Compound, Space group, Method, Remark, Calculated onset above band gap [eV], Onset of direct absorption at 10 per μm [eV], Direct absorption at 589 nm [per μm], Efficiency of an ideal solar cell 0.5 μm thick by direct absorption [%]
Na3CePr2S6, C2/m, r2SCAN+rVV10 shifted to the HSE06 gap, 4f levels left out, 0.23, 5.27, 0.00, 4.7
CeRbTeS, "R3m, no. 160", r2SCAN+rVV10 shifted to the HSE06 gap, -, 0.12, 3.90, 0.00, 8.2